gaseous GaHI, name: hydridoiodogallium by binary-encounter-Bethe (BEB) theory on G0W0 levels//ωB97X-D3(BJ) (remark: not checked against measurements) → k_ion (Maxwellian electrons, kBT = 2 eV) 6.6e-16 m³/s, k_ion (Maxwellian electrons, kBT = 3 eV) 4.3e-15 m³/s, k_ion (Maxwellian electrons, kBT = 5 eV) 2.2e-14 m³/s, k_ion (Maxwellian electrons, kBT = 10 eV) 9e-14 m³/s
ZnSe, Ag_Zn defect, M_tot = 1 μ_B at q = 0, M_tot = 0 μ_B at q = -1 by hybrid DFT (HSE06) (remark: such values missed their lab check) → spectral width of the emission at T = 0 K (e⁻ capture, initial q = 0) 0.14 eV, luminescence band width at 0 K for capture of a hole by the defect with charge -1 0.12 eV
ZrO2 in the antipolar Pbca phase with Ca substituting on 3.12% of cation sites and O-site vacancies on 1.56% (compensating) plus 3.12% (uncompensated) of O sites, stress-free, Zr31CaO61 SQS supercell, one configuration by r2SCAN+rVV10 → cell volume normalized per cation site 33.67 Å3
further O atom added to Ir(211) with an existing O coverage of 9.1 atoms nm⁻², 1.09 nm² of surface per periodic cell by RPBE//rev-vdW-DF2 (remark: the same calculation in rev-vdW-DF2 missed its lab check on clean surfaces; the layer rearranges into a higher form than its reference, and a lower one may exist; the layer has a lower arrangement that the search missed; the search may have missed a lower arrangement of the layer) → formation energy relative to H2O(g) and H2(g) 1.71 eV, change in adsorption energy relative to the clean surface (positive = weaker binding) 1.64 eV
ZnO, C_O defect, M_tot = 0 μ_B at q = +4, M_tot = 1 μ_B at q = +3 by hybrid DFT (HSE06) (remark: the same atoms are lower as another defect; one charge is never the lowest (negative U); an unsure charge correction) → (+3/+4) CTL above the VBM 1.33 eV, (+3/+4) CTL below the CBM 1.22 eV
wurtzite GaN in P63mc, B on Ga's site next to Li on Ga's site, charge -1, spin 1/2, about C1 symmetry, nucleus: Ga with 4 N at 1.94 to 2.00 Å, 3.27 Å from the atom with the most spin by PBEsol on HSE06 geometries (remark: the sign means little, as η is near 1) → e²qQ/h for ⁶⁹Ga 6.54 MHz
polar orthorhombic (Pca21) ZrO2 with N on 3.12% of the anion sites and H on 3.12% of the anion sites, stress-free, Zr32O60N2H2 cell, uniform polarization reversal with oxygen crossing the cation planes, through Pbcm by DFT-PBEsol (remark: the same calculation in r2SCAN+rVV10 missed its lab check; real films switch at far lower fields) → intrinsic Ec from the steepest slope of the path (forward) 15.1 MV/cm, Ec,int from the path's maximum slope, backward direction 14.9 MV/cm
α-quartz SiO2 in P3221, (Hf_Si–C_Si) defect complex, charge +1, spin 1/2, about C1 symmetry, nucleus: C with 3 O at 1.25 to 1.30 Å, part of the defect, 2.6 Å from the atom with the most spin by hybrid DFT (HSE06) → isotropic HFCC for ¹³C -0.26 MHz, ¹³C anisotropic hyperfine parameter b (A∥ = a + 2b) 1.05 MHz, Voronoi spin population of the atom 0.001 electrons
intermediate of HF/H3O⁺-mediated Sc-N bond scission in ScF2(H2O)-NHSc(OH)2(H2O), a cluster model of ScN, in aqueous solution, 3 further explicit waters, etchant at 1 mol/L, its parts already together, a path on which the metal first binds the new group; at this point: with the bond whole and a new group other than water on the metal by ωB97M-V/SMD//B3LYP-D4 → Wiberg bond index (WBI) for the Sc-N bond to the departing group 0.44, IAO atomic charge at the Sc centre 1.42 e, charge of the departing N atom in the intrinsic atomic orbital basis -0.99 e
a free-standing (101) film of 8 cation layers cut from polar orthorhombic (Pca21) HfO2, polar axis c, with 3 HCl taken up on each face per 36 Å² cell by r2SCAN+rVV10 (remark: not checked against measurements; it may have no barrier to the lower form; only metastable) → eff. coordination no., cation layer 1 from the positive-polarization side 6.2, eff. coordination no., cation layer 2 from the positive-polarization side 6.6, eff. coordination no., cation layer 3 from the positive-polarization side 6.3, eff. coordination no., cation layer 4 from the positive-polarization side 6.5, eff. coordination no., cation layer 5 from the positive-polarization side 6.7, eff. coordination no., cation layer 6 from the positive-polarization side 6.3
amorphous In-Zn oxide (In:Zn = 1:3), In atom (with a share of the trapped electrons; neighbours O at 2.16, 2.23, 2.25, 2.37 and 2.56 Å; nearest metal Zn at 2.91 Å; 3.02 Å from the defect) at interstitial H (charge -1; as a hydroxyl; nearest metals In at 2.4 Å, In at 2.5 Å, Zn at 2.6 Å, Zn at 2.8 Å and In at 3.0 Å) by r2SCAN ΔSCF (remark: not checked against measurements; a learned potential made the glass; it may ionize in a larger cell; metals trap two of the electrons, and in HSE06 such forms are almost never as stable as charge +1; without the cell's charged background, about 0.2 eV higher per unit of positive charge) → In 3d chemical shift in binding energy, referenced to the average of all In sites in the defect-free film -0.46 eV
acac loss from adsorbed Ru(acac)2(CO)2, giving Ru(acac)(CO)2* and acac*, over Ru(10-15) at a precoverage of 5.9 NH per nm², 1.69 nm² cell, acac: acetylacetonate by harmonic transition-state theory on RPBE//rev-vdW-DF2 (remark: the layer rearranges into a higher form than its reference, and a lower one may exist; the search may have missed a lower arrangement of the layer; DFT didn't follow the whole path; may be too fast, as any rise to the separated fragments isn't counted) → log₁₀ of the reaction probability per gas-surface collision at 300 °C, without blocking by the layer -19.0
aqueous-phase TS2 for In-O bond dissociation of the In silicate cluster In(OH)2(H2O)-OSi(OH)3 by H3PO4, 3 further explicit waters, etchant at 1 mol/L, a path on which the metal first binds the new group; at this point: 2 H transfers by B3LYP-D4/C-PCM → In-O bond distance (bond to the leaving group) 2.209 Å, absolute value of the imaginary frequency 662 1/cm
(10-10) face of AlN whose topmost Al atoms each carry one OH and whose topmost N atoms each carry one H, band of the C-H stretch of CH3 bonded to N (the highest in wavenumber of 3 such; one mode per cell) at the reacting site after the step O-H* + Hf(NMe2)4 → O-Hf(NMe2)3* + HNMe2, cell covering 0.9 square nanometres by rev-vdW-DF2 (remark: the product may have lower forms) → mean internuclear distance r of the bonds taking part in the stretch 1.102 Å
the reaction CH* → C* + H* on Al-terminated Ni2Al3(10-11) by harmonic transition-state theory on rev-vdW-DF2 (remark: this method missed its lab check on barriers) → decadic logarithm of the forward rate coefficient in s⁻¹ at 200 °C -6.3, decadic logarithm of the forward rate coefficient in s⁻¹ at 300 °C -2.9, decadic logarithm of the forward rate coefficient in s⁻¹ at 400 °C -0.5, log10(k_rev/s⁻¹) at 300 °C, per site at unit coverages 1.2
Ge(100)-(2×1) fully covered by OH–Ge–Ge–H dimers, all oriented the same way within the row, etch step (*Ge)2(*GeH)Ge(OH) + HF(g) → (*Ge)(*GeH)GeF(OH) + *GeH (HF breaking the Ge-Ge back bond), at the Ge initially bonded to O at 1.80 Å and to Ge at 2.44, 2.45 and 2.52 Å, breaking its 2.44 Å bond, 1.28 nm² cell by transition-state theory on r2SCAN+rVV10 (remark: this method missed its lab check on barriers) → common logarithm of the rate in s⁻¹ per empty site for crossing the barrier from the gas at 1 Torr and 250 °C -7.0, common logarithm of the rate in s⁻¹ per empty site for crossing the barrier from the gas at 1 Torr and 600 °C -3.2, log10 of the rate constant in s⁻¹ for reaction from the adsorbed state at 25 °C -16.8, log10 of the rate constant in s⁻¹ for reaction from the adsorbed state at 250 °C -4.1, log10 of the rate constant in s⁻¹ for reaction from the adsorbed state at 600 °C 2.7
excess Bi atom dissolved in porous OSG (SiCOH) at two methyl groups per three Si, charge state q = 0, arithmetic mean over cells by DFT (r2SCAN) (remark: not checked against measurements; the glass is a bond-switching model) → overall barrier to travel 10 Å from the most stable position 0.16 eV
ZrSi2 in Cmcm, C trapped at a vacancy of Zr by DFT (r2SCAN) (remark: not checked against measurements) → base-10 logarithm of the number of vacancies per host atom needed to bind half of the carbon atoms at 100 °C -17.3, base-10 logarithm of the number of vacancies per host atom needed to bind half of the carbon atoms at 400 °C -9.9, base-10 logarithm of the number of vacancies per host atom needed to bind half of the carbon atoms at 800 °C -6.5
layered hexagonal (held flat) ZnO with Be on 25% of the cation sites, clamped to the wurtzite phase's (0001) plane at +1% biaxial strain, one quasi-random Zn36Be12O48 cell by r2SCAN+rVV10 → average Bader charge per Zn atom 1.30 e, average Bader charge per Be atom 1.76 e, average Bader charge per O atom -1.42 e
V_Si close to the interface between nitrided SiO2 and the polar faces of 4H-SiC, 0.6 Å into the 4H-SiC from interface 1, the Si face, (0001), of 4H-SiC against nitrided SiO2, at a site bonded to 3 C + 1 N by hybrid DFT (HSE06) (remark: one site in one model) → total spin moment in charge state -4 0.00 μ_B, shortest C–C internuclear distance across the vacancy with defect charge q = -4 3.31 Å
cubic Sc2O3 in Ia-3, Al on Sc's site next to Al on Sc's site, charge +1, C1 symmetry, atom: the defect's Al with the shorter distance to its nearest O, with 5 O as neighbours by DFT (r2SCAN) → Einstein wavenumber ν̃_E in the stiffest direction with the remaining atoms held fixed 429 1/cm, Einstein-oscillator wavenumber ν̃_E for one atom vibrating along its second-stiffest axis in an otherwise rigid lattice 390 1/cm, single-atom vibrational frequency in the softest direction with all other atoms frozen 366 1/cm
perovskite-structured KTaO3, (111) film, -2% epitaxial strain, R-3m structure, pseudocubic cell with a ≤ b ≤ c by r2SCAN+rVV10 (remark: this method missed its lab check; r2SCAN+rVV10 missed a lab check of how strain shifts anatase's soft mode; the soft mode is very sensitive to the pseudopotentials) → frequency of the a-polarised soft phonon 110 1/cm, ω_soft (E ∥ b) 110 1/cm, c-axis soft-mode frequency 110 1/cm, soft-mode share of the a-axis lattice permittivity 0.38, relative weight of the soft mode in the phonon part of the permittivity (E ∥ b) 0.38, ratio of the soft-mode dielectric strength to the ionic permittivity along c 0.38
indium gallium oxide (amorphous, 1 In per 5 Ga), Ga atom (bonded to 4 O; to 5 O without the defect; 2.37 Å from the defect) at an O vacancy (charge 0; the missing O was bonded to 3 Ga; nearest metals Ga at 1.9 Å, Ga at 2.2 Å, Ga at 2.4 Å, Ga at 2.6 Å and Ga at 3.9 Å) by HSE06 on r2SCAN geometries (remark: such values missed their lab check; a learned potential made the glass) → ⁷¹Ga quadrupole coupling C_Q (eQV_zz/h) 27.8 MHz
initially bare tetragonal SrTiO3(001), SrO-ended, after replacing 5.0 O per nm² by 2 F each, reaction O(surface) + 2 HF(g) → 2 F(surface) + H2O(g), 1.21 nm² cell by RPBE//r2SCAN+rVV10 (remark: not checked against measurements; a rebuilt layer, which a real surface needn't reach) → integral reaction energy at this coverage, averaged from zero coverage -2.52 eV, mean reaction energy between 2.5 nm⁻² and this coverage -2.59 eV